Calculations on Ba2Zr3S8 (space group C2/m, #12) (at a temperature of 300 K) with r2SCAN+rVV10 yield a lattice contribution to the thermal conductivity along a within one grain of size 100 nm of 1.4 W m⁻¹ K⁻¹, a lattice thermal conductivity along the b axis within a single 100 nm grain of 1.5 W m⁻¹ K⁻¹ and a single-grain lattice thermal conductivity κl (c axis, 100 nm grain) of 2.0 W m⁻¹ K⁻¹.

With r2SCAN meta-GGA, we obtain for NiSi3P4 (space group I-42m, #121) (at a temperature of 600 K) a lattice contribution to the thermal conductivity along a within one grain of size 100 nm of 11 W m⁻¹ K⁻¹, a lattice thermal conductivity along the b axis within a single 100 nm grain of 11 W m⁻¹ K⁻¹ and a single-grain lattice thermal conductivity κl (c axis, 100 nm grain) of 8.5 W m⁻¹ K⁻¹.

Calculations on ZnGeAsP (space group I212121, #24) (at a temperature of 600 K) with r2SCAN meta-GGA yield a lattice contribution to the thermal conductivity along a within one grain of size 100 nm of 4.7 W m⁻¹ K⁻¹, a lattice thermal conductivity along the b axis within a single 100 nm grain of 5.0 W m⁻¹ K⁻¹ and a single-grain lattice thermal conductivity κl (c axis, 100 nm grain) of 4.4 W m⁻¹ K⁻¹.

Calculations on SmZrF7 (space group P21/c, #14) (at a temperature of 300 K) with r2SCAN meta-GGA yield a lattice contribution to the thermal conductivity along a within one grain of size 100 nm of 1.4 W m⁻¹ K⁻¹, a lattice thermal conductivity along the b axis within a single 100 nm grain of 1.5 W m⁻¹ K⁻¹ and a single-grain lattice thermal conductivity κl (c axis, 100 nm grain) of 1.5 W m⁻¹ K⁻¹.

With r2SCAN+U, we obtain for ZnCo2SbO6 (space group P1) (at 300 K) a lattice contribution to the thermal conductivity along a within one grain of size 100 nm of 4.4 W m⁻¹ K⁻¹, a lattice thermal conductivity along the b axis within a single 100 nm grain of 4.6 W m⁻¹ K⁻¹ and a single-grain lattice thermal conductivity κl (c axis, 100 nm grain) of 3.8 W m⁻¹ K⁻¹.

Calculations on LiAlSi2O6 (space group C2/c) (at 300 K) with r2SCAN meta-GGA yield a lattice contribution to the thermal conductivity along a within one grain of size 100 nm of 3.1 W m⁻¹ K⁻¹, a lattice thermal conductivity along the b axis within a single 100 nm grain of 3.2 W m⁻¹ K⁻¹ and a single-grain lattice thermal conductivity κl (c axis, 100 nm grain) of 5.3 W m⁻¹ K⁻¹.

Calculations on t-CPPD (Ca2P2O7·2H2O) (at a temperature of 300 K) with r2SCAN meta-GGA yield a lattice contribution to the thermal conductivity along a within one grain of size 100 nm of 2.3 W m⁻¹ K⁻¹, a lattice thermal conductivity along the b axis within a single 100 nm grain of 1.7 W m⁻¹ K⁻¹ and a single-grain lattice thermal conductivity κl (c axis, 100 nm grain) of 1.8 W m⁻¹ K⁻¹.

With r2SCAN meta-GGA, we obtain for SrS2 (space group I4/mcm) (at 600 K) a lattice contribution to the thermal conductivity along a within one grain of size 100 nm of 1.9 W m⁻¹ K⁻¹, a lattice thermal conductivity along the b axis within a single 100 nm grain of 1.9 W m⁻¹ K⁻¹ and a single-grain lattice thermal conductivity κl (c axis, 100 nm grain) of 1.6 W m⁻¹ K⁻¹.